According to rev-vdW-DF2, Nb2W2Se5Te3 (P3m1, No. 156) (+1% biaxial (0001) strain at constant perpendicular cell length) has a calculated energy band gap of 0.00 eV.
According to DFT (LDA), beta-GaSe has a hole effective mass (harmonic mean over directions) of 0.195 mₑ. In the lab, it shows a hole mass of 0.2 m_e (hexagonal, along c).
According to DFT-PBEsol, Eu2AgCuSb2 (europium silver copper antimonide) (P-6m2, No. 187) has a crystal density of 8.229 g/cm³, an average nearest-neighbor distance of 2.865 Å, a unit-cell edge length a of 4.592 Å, a lattice parameter c of 7.944 Å and an average distance from the Sb site to its 3 nearest neighbors of 2.651 Å.
At the RPBE level, Na2TeO3 (Pma2, No. 28) (uniaxial ε_[100] = +1.5%, ε⊥ = 0) shows a calculated smallest direct gap of 3.259 eV.